DFT results

* amorphous SiO2 surface model (OH coverage = 4.1 nm⁻²), band of the symmetric C-H stretch of CH2 bonded to C and O (mixed with the symmetric C-H stretch of CH3 bonded to C; one mode per cell) at the reacting site after the step O-H* + SiMe3(OEt) → O-SiMe2(OEt)* + CH4, A_cell = 1.5 nm²: PBEsol (remark: not checked against measurements; one small patch, and a learned potential made the glass; the product may have lower forms) infrared intensity I_⊥ (per cell, field perpendicular to the surface plane) 3.8 km/mol
* clean Si(111)-2×2 with adatoms, band of the rock of AsH2 bonded to Si (one mode per cell) at the reacting site after the step AsH3(g) → AsH2* + H* (at an adatom and the nearest rest atom (bare Si and bare Si)), 1.5 nm² cell: PBEsol (remark: not checked against measurements; the product may have lower forms) infrared intensity I_⊥ (per cell, field perpendicular to the surface plane) 0.0 km/mol
* pristine Ir(111), band of the symmetric C-H stretch of CH3 bonded to Ga (2 modes per cell) at the reacting site after the step GaMe3 → GaMe2* + Me*, A_cell = 1.0 nm²: r²SCAN+rVV10 (remark: not checked against measurements; the product may have lower forms) infrared intensity I_⊥ (per cell, field perpendicular to the surface plane) 8.3 km/mol